## near-interface oxygen vacancy in a-La<sub>2</sub>O<sub>3</sub>/a-SiO<sub>2</sub>, 5.9 Å into the amorphous SiO2 from interface 1, total charge +1, reaction: Si-H-Si → Si-Si + H on a nearby anion
r2SCAN + transition-state theory with a kT/h prefactor results
remark: one path at one site in one model; not checked against measurements
log10 of the zero-point-corrected forward rate per second (at 125 °C): -16.4
log10 of the zero-point-corrected forward rate per second (at 400 °C): -4.2

## pristine (-111) facet of m-ZrO<sub>2</sub>, one impact of a neutral 25 eV Ar atom, incident along the normal, on a line that passes 0.79 Å from O 1.2 Å below the top and 1.61 Å from Zr 1.2 Å below the top, slab at 0 K, depths below the host's highest atom, negative above it
r2SCAN molecular dynamics results
remark: one trajectory, not a mean
kinetic energy of the projectile (at 34.8 fs): 4.24 eV
kinetic energy of the projectile (at 51.6 fs): 1.87 eV
kinetic energy of the projectile (at 115.3 fs): 1.93 eV
kinetic energy of the projectile (at 152.6 fs): 2.50 eV
kinetic energy of the projectile (at 188.5 fs): 2.50 eV
kinetic energy of the projectile (at 225.1 fs): 2.46 eV

## non-crystalline Al<sub>2</sub>O<sub>3</sub> layer over a non-crystalline SiO<sub>2</sub> underlayer, Al atom (bonded to 3 O at 1.80 Å; 1.8 Å from the defect's centre; 2.2 Å into the amorphous Al2O3 from the interface) at an O vacancy (charge +1; spin moment 1 μB; 2.6 Å into the amorphous Al2O3 from the interface) in a stack
r2SCAN ΔSCF on HSE06 geometries results
remark: atoms' shifts narrowly missed their lab check; one small model of the interface; the mean of any spin-split line; the frozen core made Al's shifts 12% off in test molecules; not converged with the cell's size
core-level Al 2p binding-energy shift (relative to the mean line inside the amorphous Al2O3 without the defect): 0.15 eV

## (10-14) facet of NiCl<sub>2</sub>, reaction Ni(CH3COO)2* → Ni vacancy + Ni(CH3COO)2(g) at a top Ni atom (originally bonded to 5 Cl), 1.44 nm² cell
rev-vdW-DF2//r2SCAN+rVV10 results
remark: not checked against measurements; a structure isn't fully relaxed; another spin state is close in energy
desorption energy of the etch product: 1.96 eV

## O(ads) layer on the stepped Rh(211) surface, 9.9 O atoms/nm²
RPBE on rescaled rev-vdW-DF2 geometries results
remark: the same calculation in rev-vdW-DF2 missed its lab check on pure metals
mean adsorption energy per O atom (O taken from gaseous H2O minus H2, negative if exothermic): 0.96 eV

## clean Cu(110), ordered monolayer of the amine C8H19N (R-NH2 → RNH2*, R = octyl), 5.58 molecules per nm², 1 per cell
optB88-vdW on rev-vdW-DF2 geometries results
remark: not checked against measurements; a thicker slab binds a little more weakly
reaction energy per molecule (from the uncoated surface and the gas, negative if favourable): -1.59 eV

## GaAs(110) (clean surface), etch step *Ga + *AsH2 + HCl(g) → *Ga-Cl + AsH3(g) (HCl turning AsH2 into AsH3; once the site has reacted with 2 HCl), 1.35 nm² cell
RPBE//r2SCAN+rVV10 results
remark: not checked against measurements
adsorption energy before reaction (negative if bound): -0.03 eV
reaction energy (from the separated reactants to the separated products): 0.01 eV
reaction energy (from the separated reactants to the separated products, at the best site found): -0.79 eV
reaction energy (from the separated reactants to the adsorbed products, before desorption): 0.26 eV

## amorphous 1:1:2 indium-gallium-zinc oxide, O atom (bonded to 1 In, 1 Ga and 2 Zn at 1.84 to 2.33 Å), defect-free, quenched sample 8
DFT (r2SCAN) results
remark: such values missed their lab check; a learned potential made the glass; the sign means little, as η is near 1
quadrupole coupling C_Q of ¹⁷O: -3.33 MHz
field-gradient asymmetry η: 0.98

## hydroxylated monoclinic HfO<sub>2</sub>(-111) surface (2.3 terminal OH/nm², 2.3 bridging OH/nm²), surface O atom (bonded to Hf, and to Si of the adsorbate; accepting an H bond from O; level with the adsorbate-free surface's top heavy atom) beside the adsorbed product of the step O-SiH2(NEt2)* + H2O → O-SiH2(OH)* + HNEt2 (earlier: SiH2(NEt2)2 binds at O-H and loses NEt2 as HNEt2), coverage 0.76 per nm²
r2SCAN+rVV10 results
remark: the product may have lower forms
bond length O-Hf: 2.02 Å
bond length O-Si (to the adsorbate): 1.64 Å
hydrogen-bond length from H to its acceptor (accepted from O): 2.25 Å

## transition state of the gas-phase protolysis Cu(iPr-amd) + HN(CH3)2 → Cu(N(CH3)2) + HiPr-amd, singlet path; HiPr-amd: N,N'-diisopropylacetamidine, iPr-amd: N,N'-diisopropylacetamidinate
ωB97X-D3(BJ) results
H-N distance (forming bond): 1.26 Å
H-N Mayer bond order (forming bond): 0.51

## the aqueous cleavage of the Al-N bond of Al(NH2)2(NH3)-NHAl(NH2)2(NH3) (a cluster model of AlN) by H2O2 (keeping its O-O bond), 3 further explicit waters, etchant at 1 mol/L, a path on which the metal first binds the new group
LC-ωPBE-D3(BJ)/SMD//B3LYP-D4 results
remark: this method missed its lab check; includes the metal's uptake of water; the metal may hold too few waters; forms with a further bridge, which can be much lower, were left out
Gibbs energy of the reactant complex relative to the separated reactants (25 °C): -227.1 kJ/mol
Gibbs energy of the first transition state relative to the separated reactants (Al-O forms, 25 °C): -189.0 kJ/mol
Gibbs energy of the intermediate relative to the separated reactants (with the bond whole and a new group other than water on the metal, 25 °C): -238.1 kJ/mol
Gibbs energy of the second transition state relative to the separated reactants (Al-N breaks, 25 °C): -191.0 kJ/mol
Gibbs energy of the product complex relative to the separated reactants (25 °C): -236.7 kJ/mol

## (100) surface of Si<sub>0.5</sub>Ge<sub>0.5</sub> in the 2×1 reconstruction with one F at each end of every dimer, etch step (*Ge)2(*GeF)SiF + F2(g) → (*Ge)(*GeF)SiF2 + *GeF (F2 breaking the Si-Ge back bond), at the Si that starts bonded to F at 1.59, Ge at 2.38, Ge at 2.38 and Ge at 2.46 Å, whose 2.38 Å bond breaks, 1.22 nm² cell
RPBE//r2SCAN+rVV10 results
remark: not checked against measurements; one random arrangement of the alloy
reaction energy (from the separated reactants to the product): -5.66 eV

## clean c-TaN(100) with a distorted structure, Al atom (bonded to O and 2 C, and to N of the surface) of intact adsorbed AlMe2(OiPr), coverage 0.65 per nm²
r2SCAN ΔSCF on r2SCAN+rVV10 geometries results
remark: its lab check passed, but had no case like this; the thin slab distorts; the surface is metastable, as it has a lower form; the slab is probably too thin, so it may be 0.4 eV off; its calibration, in a metal, may not carry over
core-level Al 2p3/2 binding energy (from the Fermi level, calibrated to one measured line): 74.10 eV

## tetragonal GeO<sub>2</sub>, tungsten replacing germanium, net spin 1 μB at charge +1 and 2 μB at charge 0
hybrid DFT (HSE06) results
remark: such barriers missed their lab check, and real ones can be far lower
classical capture barrier from the configuration-coordinate curves (electron capture at charge +1): 0.06 eV
Marcus capture barrier (electron capture at charge +1): 0.06 eV
classical capture barrier from the configuration-coordinate curves (hole capture at charge 0): 1.88 eV
Marcus capture barrier (hole capture at charge 0): 1.90 eV

## short-circuited Al(111)/wurtzite AlN(0001)/Al(111) capacitor, 8 cation planes thick, fcc Al strained to fit the film, abrupt single-domain model, polarized from bottom to top, with one N vacancy in the layer of cation plane 7 from the bottom, one per 58 Å², neutral cell, planes counted from the interface that the polarization points away from
r2SCAN+rVV10 results
remark: not checked against measurements; an electrode reconstructed
mean cation Bader charge in cation plane 1: 2.40 e
mean cation Bader charge in cation plane 2: 2.40 e
mean cation Bader charge in cation plane 3: 2.40 e
mean cation Bader charge in cation plane 4: 2.40 e
mean cation Bader charge in cation plane 5: 2.40 e
mean cation Bader charge in cation plane 6: 2.31 e

## amorphous 1:3:6 indium-gallium-zinc oxide, Ga atom (bonded to 4 O; 3.53 Å from the defect) at an O vacancy (charge 0; the missing O was bonded to 1 Ga and 3 Zn; nearest metals Ga at 1.6 Å, Zn at 1.6 Å, Zn at 2.1 Å, Zn at 2.4 Å and Ga at 3.4 Å)
DFT (r2SCAN) results
remark: such values missed their lab check; a learned potential made the glass
quadrupole coupling C_Q of ⁷¹Ga: 15.4 MHz
field-gradient asymmetry η: 0.60

## GaN, pair made of fluorine replacing nitrogen and phosphorus replacing nitrogen, charge +1, spin 1/2, about C1 symmetry, nucleus: N with 4 Ga at 1.92 to 1.96 Å, 3.43 Å from the atom with the most spin, mean of 2 alike
r2SCAN on HSE06 geometries results
remark: this charge is never the stable one
net spin on the atom (in its Voronoi cell): 0.062 electrons

## the gas-phase ion-pair formation e⁻ + Ti(SiMe3)(OMe)3 → Ti(SiMe3)(OMe)2⁺ (rearranged) + OCH3⁻ + e⁻
r2SCAN-D4//ωB97X-D3(BJ) results
remark: not checked against measurements
thermochemical threshold energy at 0 K: 8.76 eV

## Al,W co-doped antipolar orthorhombic Pbca Hf<sub>0.5</sub>Zr<sub>0.5</sub>O<sub>2</sub> with 6.25% Al and 3.12% W on the cation sites, stress-free, one quasi-random Zr15Hf14Al2WO64 cell
r2SCAN+rVV10 results
effective coordination number of Al: 5.5
mean bond length of Al: 1.968 Å
effective coordination number of Hf: 6.8
mean bond length of Hf: 2.132 Å
effective coordination number of Zr: 6.8
mean bond length of Zr: 2.144 Å

## the gas-phase dissociative ionization e⁻ + Mn(EtCp)(OH) → Mn(EtCp)⁺ + OH + 2 e⁻
B2GP-PLYP-D3(BJ)//ωB97X-D3(BJ) results
remark: not checked against measurements
thermochemical threshold energy at 0 K: 10.75 eV

## product-side complex on the gas-phase ligand-exchange pathway from PtF<sub>6</sub> + SiCl<sub>4</sub> to PtClF<sub>5</sub> + SiCl<sub>3</sub>F, triplet
PBE0-D3(BJ)//ωB97X-D3(BJ) results
remark: not checked against measurements; strong spin-orbit coupling is left out
enthalpy at 298 K relative to the separated reactants: -148.8 kJ/mol

## gaseous Ti(NHtBu)(OMe)3, name: (tert-butylamido)trimethoxotitanium
ωB97M-V without VV10//ωB97X-D3(BJ) results
dipole moment: 0.54 D

## gaseous NbF5(OMe2)⁻, doublet, anion of: (dimethyl ether)pentafluoroniobium
ωB97X-D3(BJ) results
zero-point energy: 2.504 eV

## Si<sub>2</sub>N<sub>2</sub>O in Cmc2<sub>1</sub>, cobalt replacing silicon, charge -1, spin 2, about C1 symmetry, nucleus: N with 2 Si at 1.68 Å and 1 Co at 1.88 Å, 1.88 Å from the atom with the most spin
hybrid DFT (HSE06) results
principal ¹⁴N hyperfine value (smallest in size): 4.59 MHz
principal ¹⁴N hyperfine value (middle in size): 8.44 MHz
principal ¹⁴N hyperfine value (largest in size): 9.54 MHz
core-polarization part of the isotropic ¹⁴N hyperfine coupling: -2.35 MHz

## CdTe, oxygen replacing tellurium
r2SCAN+rVV10 results
Bader charge of the O atom (defect charge 0): -1.19 e

## bulk SrF2 in Fm-3m, etch reaction SrF2(s) + PEt3(g) → SrF2(PEt3)(g)
rev-vdW-DF2//r2SCAN+rVV10 results
remark: only r2SCAN+rVV10 has a lab check's verdict
overall reaction energy per atom removed: 3.41 eV

## pristine (10-10) face of AlN, ordered monolayer of the sulfonic acid C6H6O3S (R-SO3H → RSO3* + H*, R = phenyl, H* on a surface anion), 3.24 molecules per nm², 1 per cell
r2SCAN+rVV10 on rev-vdW-DF2 geometries results
remark: this kind of calculation missed its lab check; such changes were mostly too negative
change in work function on coating (the step in the vacuum level, with no band bending): -1.54 eV

## amorphous 5:1:6 indium-gallium-zinc oxide, In atom (neighbours O at 2.09, 2.18, 2.19 and 2.27 Å; nearest metal Zn at 3.03 Å; 1.96 Å from the defect) with the most spin in its sphere at an O vacancy with one H 3.5 Å away (charge 0; as H on metal; the missing O was bonded to 3 In; the metals nearest to the vacant site are In at 2.0 Å, In at 2.3 Å, In at 2.5 Å, In at 2.8 Å and Zn at 3.4 Å)
LAK on r2SCAN geometries results
remark: not checked against measurements; a learned potential made the glass; it may ionize in a larger cell; the isotropic part lacks core polarization; this form is never the stable one in HSE06
isotropic ¹¹⁵In hyperfine coupling: 2856 MHz
principal ¹¹⁵In hyperfine value (smallest in size): 2772 MHz
principal ¹¹⁵In hyperfine value (middle in size): 2779 MHz
principal ¹¹⁵In hyperfine value (largest in size): 3016 MHz

## hydroxyl-terminated α-Al<sub>2</sub>O<sub>3</sub>(0001) (15.3 μ-OH/nm²), band of the O-H stretch of weakly hydrogen-bonded OH bonded to two Al (the lower in wavenumber of 2 such; one mode per cell) at the reacting site before the step O-H* + O-SiMe2(NMe2)* → (O)2SiMe2* + HNMe2 (earlier: SiMe2(NMe2)2 binds at O-H and loses NMe2 as HNMe2), 1.4 nm² cell
r2SCAN+rVV10 results
remark: such values missed their lab check in r2SCAN+rVV10
harmonic wavenumber: 3856 cm-1
harmonic wavenumber with D in place of H: 2806 cm-1

## (8 5 5)-oriented W surface in Im-3m, unreconstructed, vicinal to (211)
LDA on rescaled PBEsol geometries results
remark: not checked against measurements
work function: 4.49 eV
experimental value: W (bcc, Im-3m): work function = 4.55 eV (apparent work function, thermionic emission)

## GeO2 on Ge(001), Ge atom (bonded to 4 Ge at 2.43 to 2.48 Å; 3.3 Å from the defect's centre; 5.0 Å into the Ge from the interface) at interstitial H (charge +1; 7.3 Å into the Ge from the interface) in a stack
PBEsol ΔSCF on HSE06 geometries results
remark: atoms' shifts narrowly missed their lab check; one small model of the interface
core-level Ge 2p binding-energy shift (relative to the same atom without the defect): 0.29 eV
initial-state part of the Ge 2p shift (relative to the same atom without the defect): 0.30 eV
final-state (screening) part of the Ge 2p shift (relative to the same atom without the defect): -0.01 eV

## one Pb atom on free-standing monolayer 1H-MoTe2 with O in place of one Te of the upper face
HSE06+rVV10 on r2SCAN+rVV10 geometries results
remark: not checked against measurements; the saddle is unconfirmed; assumes that the spin changes freely
barrier to pass through the sheet from where it lands (from above): 3.16 eV
barrier to pass through the sheet from where it lands (from below): 2.58 eV